gaseous Ag(dmae), name: (2-dimethylaminoethoxo)silver by B2GP-PLYP-D3(BJ)//ωB97X-D3(BJ) (remark: not checked against measurements; the ion is at best metastable) -> adiabatic ionisation energy 7.25 eV
cubic Sc2O3 (space group Ia-3), N on O's site next to Zr on Sc's site, in its lowest form at each charge by HSE06 hybrid DFT (remark: not checked against measurements) -> ΔEf (q = 0) at a hydrostatic volume change ΔV/V0 = -1.5% 62 meV, ΔEf (q = 0) at a hydrostatic volume change ΔV/V0 = +1.5% -58 meV, strain-induced change in formation energy of the defect in charge state 0, most favourable orientation, (001) biaxial strain of -2% 85 meV, strain-induced change in formation energy of the defect in charge state 0, most favourable orientation, (001) biaxial strain of +2% -90 meV, E_form(ε = -1%) − E_form(ε = 0), uniaxial σ ∥ [110], q = 0, lowest-energy orientation 8 meV, E_form(ε = +1%) − E_form(ε = 0), uniaxial σ ∥ [110], q = 0, lowest-energy orientation -28 meV
hydrolytic cleavage of the silicon–oxygen bond of the SiO2 model compound Si(OSiH3)F2-OSiH3 by H2O in an aqueous medium, no further explicit waters, etchant at 1 mol/L, direct path with no adduct by ωB97M-V/C-PCM//B3LYP-D4 (remark: this method missed its lab check) -> Gibbs energy of activation at 25 °C taken as the largest increase from the reactants or any preceding minimum 127.1 kJ/mol, log10 of the Eyring rate constant per bond (s⁻¹) in pure water at 25 °C -9.5
amorphous In2O3, O atom (bonded to 3 In; 3.80 Å from the defect) at an O vacancy with one H 2.5 Å away (charge -1; as H on metal; the missing O was bonded to 3 In; the metals nearest to the vacant site are In at 1.7 Å, In at 2.0 Å, In at 2.5 Å, In at 3.3 Å and In at 4.0 Å) by LAK on r2SCAN geometries (remark: such values missed their lab check; a learned potential made the glass; it may ionize in a larger cell; metals trap two of the electrons, and in HSE06 such forms are almost never as stable as charge +1) -> ¹⁷O quadrupolar coupling constant C_Q 3.95 MHz
ordered Ga0.875Al0.125As (space group F-43m, cubic), Au_Ga, an ordered alloy, on the 4a site with 4 As neighbours at a mean 2.46 Å by r2SCAN with HSE06 band edges (remark: a further charge may be stable) -> most positive stable charge 0.00 e, lowest stable charge state -2 e
interstitial O near the interface of amorphous HfO2 on amorphous Al2O3, 1.9 Å into the amorphous Al2O3 from interface 1, bonded to 1 Al + 2 Hf at charge +2, bonded to 2 Al + 1 Hf at charge -2 by HSE06 hybrid DFT (remark: one site in one model; the defect moves or rebonds away from this site; not converged with the cell's size; its depth differs with its charge; this method missed its lab check) -> effective electron correlation energy, U_eff, of the defect in charge state -1 -1.25 eV
reaction Ti(CH3CH(CH3)O)4* → Ti(CH3CH(CH3)O)3(CH3C(CH3)O)* + H* on Si-terminated C54-TiSi2(111) precovered with 17.6 Ti per nm², 1.82 nm² cell by harmonic transition-state theory on rev-vdW-DF2 (remark: this method missed its lab check on clean surfaces' barriers; an adsorbed state may be short-lived; the surface itself rearranges; only an estimate, as no saddle converged; may be too fast, as any rise to the separated fragments isn't counted) -> log10 k_fwd (s⁻¹) at 200 °C 9.4, log10 k_fwd (s⁻¹) at 300 °C 9.9, log10 k_fwd (s⁻¹) at 400 °C 10.3
Ga-N bond breaking by F⁻(aq) in GaN modeled as a GaF2(H2O)-NHGa(OH)2(H2O) cluster, 3 further explicit waters, etchant at 1 mol/L, a path on which the metal first binds the new group by LC-ωPBE-D3(BJ)/SMD//B3LYP-D4 (remark: this method missed its lab check; the metal has fewer neighbors than in many solids, so may react far more easily than its film; the metal may hold too few waters; ωB97M-V's barriers on metals are below measured ones; forms with a further bridge, which can be much lower, were left out) -> Gibbs energy of activation at 25 °C taken as the largest increase from the reactants or any preceding minimum 59.5 kJ/mol, common logarithm of the transition-state theory (TST) rate per bond per second in 1 molar etchant at 25 °C 2.4
a (100) superlattice of rutile TiO2 and HfO2, 7 and 1 cation planes in turn, stress-free, space group P2, the ideal rutile cell's axes, single domain at 0 K and fixed strain by GGA-PBEsol (remark: the same calculation in r2SCAN+rVV10 missed its lab check; the rutile cell can't hold a distortion that may lower it; functionals disagree on whether it's polar; the cell is polar, so this may be a frozen ferroelectric's response; undoped rutile TiO2 comes out much too soft) -> mean out-of-plane relative permittivity over a field sweep of ±1 MV cm⁻¹ 120, field-induced out-of-plane polarization at 1 MV/cm 10.52 μC/cm2, energy-storage density W at E = 1 MV/cm (E ⊥ layers) 5.34 J/cm³
wz-CdSe (P6_3mc) with 2.78% Al substitution on the Cd sublattice, 4.9×10²⁰ cm⁻³, periodic array of neutral dopants, at the undoped r2SCAN+rVV10 lattice, no spin-orbit coupling by HSE06 on r2SCAN geometries (remark: not checked against measurements) -> free electrons per dopant 1, calculated energy gap of the pure host crystal 1.556 eV
Y,Mo-codoped polar orthorhombic Hf0.5Zr0.5O2 (Pca2₁) with 12.5% Y and 6.25% Mo on the cation sites, stress-free, one quasi-random Hf13Zr13Y4Mo2O64 cell, uniform polarization reversal with oxygen crossing the cation planes, through Pbcm by HSE06 on r2SCAN+rVV10 geometries (remark: not checked against measurements) -> energy barrier for polarization reversal 199.7 meV per formula unit
amorphous Ga-Zn oxide (Ga:Zn = 5:1), O atom (bonded to 2 Ga and 2 Zn at 1.88 to 2.09 Å), defect-free, quenched sample 3 by LAK on r2SCAN geometries (remark: such values missed their lab check; a learned potential made the glass) -> ¹⁷O quadrupolar coupling constant C_Q 1.88 MHz
α-cristobalite SiO2(101) surface with 4.9 single silanol groups/nm², reaction O-Sn(NMe2)(OH)2* + H2O → O-Sn(OH)3* + HNMe2 (co-reactant's ligand exchange; following O-H* + Sn(NMe2)4 → O-Sn(NMe2)3* + HNMe2 and then O-Sn(NMe2)3* + H2O → O-Sn(NMe2)2(OH)* + HNMe2 and then O-Sn(NMe2)2(OH)* + H2O → O-Sn(NMe2)(OH)2* + HNMe2; the grafted Sn is bonded to one O of the surface), 1.63 nm² cell by r2SCAN+rVV10 (remark: not checked against measurements) -> pre-reaction adsorption energy (negative = energetically favorable) -0.76 eV, ΔE_rxn (separated reactants → separated products) -0.09 eV, E(adsorbed products before desorption) − E(separated reactants) -1.44 eV, E_des of the gas-phase product 1.36 eV
gas-phase protolysis Ni(CH2CHCH2)Cp + (CH3)2NNH2 → Ni(CH3N(CH3)NH)Cp + CH3CHCH2 by transition-state theory with Eckart tunneling on r2SCAN-D4//ωB97X-D3(BJ) (remark: the same calculation in ωB97M-V missed its lab check on rates) -> decadic logarithm of the reaction rate constant in cm³ per molecule per second at 100 °C in the high-pressure limit -23.0, decadic logarithm of the reaction rate constant in cm³ per molecule per second at 200 °C in the high-pressure limit -21.6, decadic logarithm of the reaction rate constant in cm³ per molecule per second at 300 °C in the high-pressure limit -20.6, decadic logarithm of the reaction rate constant in cm³ per molecule per second at 400 °C in the high-pressure limit -19.9
bare Ru(0001), Cl atom (in Cl4W; bonded to W) of reacted WCl6 (split into Cl4W (on Ru) and 2 × Cl (on Ru)), coverage 0.99 per nm² by RPBE ΔSCF on r2SCAN+rVV10 geometries (remark: not checked against measurements; other products may be lower) -> Cl 2p3/2 BE shift (after adding the work function of the surface without adsorbates, reference: Cl attached to W in WCl6 vapor) -2.55 eV
Mo(110)/wz-Al0.67Sc0.33N(0001)/Mo(110) heterostructure under short-circuit conditions, 8 cation planes thick, ordered alloy with zigzag chains of the rarer cation, bcc Mo strained to fit the film, abrupt single-domain model, polarized from bottom to top, with one N vacancy in the layer of cation plane 4 from the bottom, one per 83 Å², neutral cell, planes counted from the interface that the polarization points away from by r2SCAN+rVV10 (remark: not checked against measurements) -> mean net Bader charge on the cations of cation layer 1 2.18 e, mean net Bader charge on the cations of cation layer 2 2.23 e, mean net Bader charge on the cations of cation layer 3 2.22 e, mean net Bader charge on the cations of cation layer 4 2.06 e, mean net Bader charge on the cations of cation layer 5 2.22 e, mean net Bader charge on the cations of cation layer 6 2.22 e